Computed values

At the rev-vdW-DF2 level, CH$_3$CH$_2$CH* → CH$_3$CH$_2$C* + H* on Ru(0001) (remark: this method missed its lab check) shows an energy barrier for the surface reaction from the adsorbed initial state of 0.01 eV.